## Ni2HfSi2 [I4/mmm, tetragonal], Cd_Ni, on 1 of 10 sublattice sites
hybrid DFT (HSE06) results
DOS within ~0.4 eV of EF: 0.309 states/eV per atom

## BiAg4Mg4Sb3 [I4mm, tetragonal]
MACE-MPA-0 (machine-learned potential) results
bulk modulus K: 51 GPa

## Hg2GePbP4 [I-4]
rSCAN results
volume: 24.8 Å³ per atom

## InCuAg4(110) [P4/mmm, tetragonal], d_slab = 6.3 Å
HISS results
vacuum work function: 4.24 eV

## BiLaO3(100) [Pnma, orthorhombic], d_slab = 12.9 Å
hybrid DFT (HSE06) results
EA: 2.55 eV

## SnZr5Ge2 [Fmmm, orthorhombic], Zn_Sn, on 1 of 4 sublattice sites
DFT (r2SCAN) results
substitution energy: 1.60 eV

## Pd5SnSe2 [I4/mmm], sheet, 2 layers
HSEsol results
calculated band gap Eg: 0.00 eV

## MgSrBaAs2(110) [Cmc21, orthorhombic], d_slab = 13.1 Å
hybrid DFT (HSE06) results
ionization energy: 3.10 eV

## Ga4Al2N3As3 [R3]
DFT (r2SCAN) results
theoretical density: 5.078 g cm⁻³
average nearest-neighbor distance: 2.090 angstrom
a-axis length: 6.151 angstrom
unit cell dimension c: 17.95 angstrom
average bond length from As to its 4 closest atoms: 2.359 angstrom

## Ti3Zr5N4 [Pmm2, orthorhombic], neutral V_N (site 3 of 4), relative to the pure elements, supercell of 36 atoms
PET-OMat-S (machine-learned potential) results
E_form: 4.17 eV

## CuRh3Sc4 [P4/mmm, tetragonal], neutral N_i, 32 atoms per supercell
DFT (r2SCAN) results
maximum host-atom displacement Δr_max: 0.349 angstrom

## Ga3TlS4 [I422, tetragonal]
DFT (r2SCAN) results
volume: 22.7 Å³ per atom

## MoZr2Ge2 [P4/mbm, tetragonal], Ti_Zr, on 1 of 12 sublattice sites
hybrid DFT (HSE06) results
DOS within ~0.4 eV of EF: 0.271 states/eV per atom

## NaPdO6I [P312]
DFT (r2SCAN) results
volume: 12.9 Å³ per atom

## CoFe5 [P-3m1, trigonal]
optB88-vdW results
DOS within ~0.4 eV of EF: 1.466 states/eV per atom

## Rh3RuHf4(100) [I4/mmm, tetragonal], d_slab = 6.8 Å
DFT-PBEsol results
E_surf: 1.90 J/m²

## Cd5S3SeTe [Imm2], (100) surface, 6.4 Å film
hybrid DFT (HSE06) results
E_surf: 0.35 J/m²

## Ga2Cr2Se5S [Cm, monoclinic]
PBEsol+DMFT results
maximum long-time d-shell magnetic moment in the paramagnetic phase: 3.235 μ_B
largest equal-time local magnetic moment of any d shell: 3.435 μ_B

## HgP2 [P43212], (001) surface, 9.8 Å film
vdW-DF results
remark: doubtful: it includes the strain energy of another functional's geometry
E_surf: 0.51 J/m²

## orthorhombic V2O5 [Pmmn, orthorhombic], Mn_V, dopant: Mn, 6.25%
GAM results
M_tot per cell: 2 μ_B
maximum atom-resolved spin moment: 1.959 μ_B

## CuO [P42/mmc, tetragonal], Pb_Cu, dopant: Pb, 25%
DFT-PBEsol results
DOS within ~0.4 eV of EF: 0.470 states/eV per atom

## GaCu2Ti [Fm-3m, cubic]
mBEEF results
DOS within ~0.4 eV of EF: 0.390 states/eV per atom

## Y2CuO4 [Cmce], (110) surface, 12.3 Å film
DFT-PBEsol results
DOS within ~0.2 eV of EF: 0.191 states/eV per atom

## In6As5Sb [P-1, triclinic]
r2SCAN+D3(BJ) results
DOS within ~0.4 eV of EF: 0.438 states/eV per atom